First-principles data

At the r2SCAN+U level, rhombohedral Ni₃TiSn₂P₆O₂₄ (No. 146) shows a cell volume per atom of 12.1 A^3/atom.
At the r2SCAN+rVV10 level, AgCd5Cl12 (C2/m) shows a cell volume per atom of 24.5 A^3/atom.
At the r2SCAN level, monoclinic Ag₃Pd₆Ta (No. 11) shows a cell volume per atom of 15.9 A^3/atom.
According to r2SCAN+rVV10, Cs4CeNp3Se8 (R-3m) has a cell volume per atom of 34.2 A^3/atom.
At the r2SCAN+U level, triclinic NiFe₅P₆O₂₄ (No. 1) shows a cell volume per atom of 11.8 A^3/atom.
At the r2SCAN+rVV10 level, triclinic BiCdSb (No. 2) shows a cell volume per atom of 29.6 A^3/atom.
At the r2SCAN+rVV10 level, tetragonal AlHgSe₂ (No. 140) shows a cell volume per atom of 24.5 A^3/atom.
At the r2SCAN level, MnRu3Ga2 (Cmmm) shows a cell volume per atom of 13.4 A^3/atom.
According to r2SCAN+rVV10, hexagonal RhY₆Sb₂ (No. 189) has a cell volume per atom of 27.1 A^3/atom.
At the r2SCAN level, orthorhombic Pa₂Ba₂O₇ (No. 74) shows a cell volume per atom of 17.8 A^3/atom.
According to r2SCAN+U, monoclinic Ti₃FeBi₅O₁₅ (No. 4) has a cell volume per atom of 12.8 A^3/atom.
According to r2SCAN, Ti6TaIr5 (Immm) has a cell volume per atom of 15.1 A^3/atom.